Compound; Case; Method; Remark; Shortest bond from adsorbate Ga to surface N [Å]
GaEt3 adsorbed on bare cubic TaN(100), distorted; coverage 0.65 per nm², intact; rev-vdW-DF2; "the thin slab distorts; the surface is metastable, as it has a lower form"; 2.04